First-principles data

a-In-Ga-O (cation ratio In:Ga = 3:1), Ga atom (bonded to 5 O; 3.72 Å from the defect) at an O vacancy (charge +2; the missing O was bonded to 3 In and 1 Ga; nearest metals In at 2.0 Å, In at 2.0 Å, Ga at 2.2 Å, In at 2.6 Å and Ga at 3.7 Å) by HSE06 on r²SCAN geometries (remark: such values missed their lab check; a learned potential made the glass) => ⁷¹Ga C_Q 5.5 MHz
the reaction SiH3CH3* → CH3* + SiH3* on Si-terminated TaSi2(10-12) precovered with 15.7 F per nm², 1.53 nm² cell by harmonic transition-state theory on RPBE//rev-vdW-DF2 (remark: the surface itself rearranges; the layer rearranges into a lower form than its reference; the layer has a lower arrangement that the search missed; the barrier may be too high, as the path starts above the reactants' lowest state; counts from the reactant's rearranged layer; the top may be too high, as its layer is in a higher form than the reactant's; the search may have missed a lower arrangement of the layer; may include a further rebuilding of the surface; the reactant is unbound in this method, so this means little) => log10 k<sub>f</sub>(200 °C) in s⁻¹ -7.9, log10 k<sub>f</sub>(300 °C) in s⁻¹ -4.5, log10 k<sub>f</sub>(400 °C) in s⁻¹ -2.0
CO adsorbed on the Ir (100) facet by optB88-vdW//rev-vdW-DF2 (remark: the same calculation in rev-vdW-DF2 missed its lab check on binding energies) => harmonic-oscillator adsorption free energy at 10 Pa, 200 °C -1.06 eV, harmonic-oscillator adsorption free energy at 10 Pa, 300 °C -0.83 eV, harmonic-oscillator adsorption free energy at 10 Pa, 400 °C -0.61 eV
fluorinated m-HfO<sub>2</sub>(001) with 7.6 bridging F/nm², C atom (in C5HF6O2; bonded to 3 F and C; C-F 1.32 to 1.39 Å, C-C 1.55 Å) of reacted hexafluoroacetylacetone (enol) (split into C5HF6O2 (on Hf) and H (on O)), coverage 0.95 per nm² by PBEsol ΔSCF on r²SCAN+rVV10 geometries (remark: its lab check passed, but had no case like this; one of several forms of this termination; the surface is metastable, as it has a lower form; other products may be lower; less sure, as electrons probably drifted into a level that the hole pulls down) => C 1s binding energy (referenced to the vacuum level of the adsorbate-free surface, calibrated to one measured line) 298.15 eV
amorphous Al<sub>2</sub>O<sub>3</sub> with a surface OH density of 7.2 nm⁻², C atom (bonded to 3 H and C; one of 2 alike) of intact adsorbed Hf(MeCp)2Me(OMe), coverage 0.45 per nm² by r²SCAN+rVV10 (remark: one small patch, and a learned potential made the glass; the surface is metastable, as it has a lower form; a bond of the surface opens) => min. C-H bond distance 1.09 angstrom, d<sub>max</sub>(C–H) 1.10 angstrom, length of the C–C bond 1.49 angstrom, height h above the top non-H atom of the adsorbate-free slab 2.0 angstrom
reaction Ru(Me-amd)2(CO)2* → Ru(Me-amd)2(CO)* + CO* on Ru(0001) precovered with 13.2 Al per nm², 1.59 nm² cell, Me-amd: N,N'-dimethylacetamidinate by RPBE//rev-vdW-DF2 (remark: the surface itself rearranges; the search may have missed a lower arrangement of the layer; the clean surface was searched harder than the layer; it binds differently on the clean surface) => transition-state destabilisation relative to the clean surface, both energies referenced to the gas (positive = less stable) 3.45 eV
decomposition of adsorbed CH<sub>3</sub>C to adsorbed CH<sub>3</sub> and adsorbed atomic carbon on Al/Ru-terminated RuAl(110) by harmonic transition-state theory on RPBE//rev-vdW-DF2 => log10 k<sub>f</sub>(200 °C) in s⁻¹ -5.4, log10 k<sub>f</sub>(300 °C) in s⁻¹ -2.2, log10 k<sub>f</sub>(400 °C) in s⁻¹ 0.0, log₁₀(k_−1/s⁻¹), reverse step, per site with θ = 1 for each reacting adsorbate, T = 300 °C 3.9
CH<sub>2</sub>C(CH<sub>2</sub>)NH<sub>2</sub> adsorbate on Al/Cu-terminated η2-CuAl(001) slab (axes b < c < a) by rev-vdW-DF2 => net Bader charge of the adsorbate -0.76 e, adsorption-induced work function change at a coverage of one adsorbate per 1.23 nm² -0.51 eV, upper end of the adsorbate's harmonic vibrational spectrum 3533 cm^-1
orthorhombic (Pca2_1) HfO<sub>2</sub>(001) ferroelectric capacitor with V(110) electrodes at zero bias, 8 cation planes thick, bcc V strained to fit the film, abrupt single-domain model, polarization counted from cubic fluorite by r²SCAN+rVV10 (remark: not checked against measurements) => out-of-plane electric field E<sub>z</sub> inside the film (negative if antiparallel to P) -1.8 MV/cm
CH<sub>2</sub>OH adsorbed on Mo(110) already carrying 5.3 Cl adatoms per square nanometre, 1.12 nm² cell by rev-vdW-DF2 (remark: this method missed its lab check on clean surfaces; the layer rearranges into a higher form than its reference, and a lower one may exist) => ΔE<sub>form</sub> with CH<sub>4</sub>, H<sub>2</sub>O and H<sub>2</sub> gases as the energy reference 1.10 eV, adsorption energy relative to that on the clean surface (positive = destabilized) 0.62 eV
amorphous In-Ga-Zn oxide (In:Ga:Zn = 2:3:1), O atom (neighbours Ga at 1.88 Å (which has 5 O), Zn at 1.97 Å (4 O), Zn at 2.01 Å (4 O), Ga at 2.06 Å (5 O)), defect-free, quenched sample 5, 1 eV broadening, energy scale calibrated to ZnO's measured peak by r²SCAN with half a core hole (remark: such values missed their lab check; a learned potential made the glass) => rising-edge energy at 0.25 Mb in the O K-edge absorption spectrum 532.82 eV, O K-edge XAS centroid (528–548 eV) 539.50 eV, O K-edge XANES peak energy (peak 1 of 4) 534.8 eV, position of the 2nd of 4 oxygen K-edge absorption peaks 537.1 eV, O K-edge XANES peak position (peak 3 of 4) 540.9 eV, E<sub>peak</sub> (O K-edge XAS, peak 4 of 4) 545.9 eV
w-AlN, nearest-neighbor Si<sub>Al</sub>–Zn<sub>Al</sub> pair, charge +1, spin 1/2, about C1 symmetry, nucleus: N with 3 Al at 1.84 to 1.89 Å and 1 Zn at 1.95 Å, 3.28 Å from the atom with the most spin by HSE06 => N<sub>p</sub>↑ − N<sub>p</sub>↓ in the atom's PAW sphere 0.042 electrons
4H-SiC in P63mc, C on Si's site next to a vacancy of Si, on the hexagonal site of Si and the quasi-cubic site of Si, net spin 3 μB at charge -1 and 2 μB at charge -2 by HSE06 (remark: the spin is unsure; such values missed their lab check) => spectral width of the emission at T = 0 K (e⁻ capture, initial q = -1) 0.34 eV, PL FWHM (0 K, hole capture, initial charge -2) 0.38 eV
a-In-Ga-O (cation ratio In:Ga = 1:5), O atom (bonded to 3 Ga at 1.84 to 1.89 Å) (the 3rd highest in coupling of 3 such), defect-free, quenched sample 6 by HSE06 on r²SCAN geometries (remark: such values missed their lab check; a learned potential made the glass) => C_Q(¹⁷O) 5.51 MHz
gaseous IF3, name: iodine trifluoride by binary-encounter-Bethe (BEB) theory on G0W0 levels//ωB97X-D3(BJ) (remark: not checked against measurements) => k<sub>iz</sub> (Maxwellian, T<sub>e</sub> = 2 eV) 6.1e-17 m³/s, k<sub>iz</sub> (Maxwellian, T<sub>e</sub> = 3 eV) 6.8e-16 m³/s, k<sub>iz</sub> (Maxwellian, T<sub>e</sub> = 5 eV) 5.9e-15 m³/s, k<sub>iz</sub> (Maxwellian, T<sub>e</sub> = 10 eV) 3.9e-14 m³/s
rutile SnO<sub>2</sub>(110) fluorinated to a coverage of 9.3 F atoms/nm², reaction Sn* + 4 F* + iPrOH(g) → Sn vacancy + SnF3(OiPr)(g) + HF(g) at a top Sn atom (originally bonded to 5 O and 1 F), 1.29 nm² cell by HSE06-D3(BJ)//r²SCAN+rVV10 (remark: r2SCAN+rVV10 missed its lab check on which materials etch; sensitive to the slab's thickness) => overall ΔE per removed atom 5.83 eV